{"compound": "CoPt3Al6", "space_group": "P3m1", "method": "EAM (force field)", "volume per atom [Å³ per atom]": 16}